DFT results

TaAlN2 (P-6) | GGA-PBEsol | volume: 10.5 Å³ per atom